DFT results

1. 4H-silicon carbide in P6_3mc, F atom occupying a C lattice site next to a Ga atom occupying a Si lattice site, 4H polytype, charge 0, on the Si site with 4 C at 1.89 to 1.90 Å and the C site with 4 Si at 1.89 Å: r²SCAN (remark: such values missed their lab check) initial-state C 1s binding-energy shift from the perfect crystal (mean over 2 atoms 2.2 Å from the defect's centre) -0.29 eV, initial-state Si 2p binding-energy shift from the perfect crystal (one atom 2.6 Å from the defect's centre) 0.77 eV, initial-state C 1s binding-energy shift from the perfect crystal (one atom 2.7 Å from the defect's centre) -0.07 eV, initial-state Si 2p binding-energy shift from the perfect crystal (mean over 2 atoms 2.7 Å from the defect's centre) 0.08 eV, initial-state Si 2p binding-energy shift from the perfect crystal (one atom 2.9 Å from the defect's centre) -0.04 eV, initial-state C 1s binding-energy shift from the perfect crystal (mean over 2 atoms 3.1 Å from the defect's centre) -0.05 eV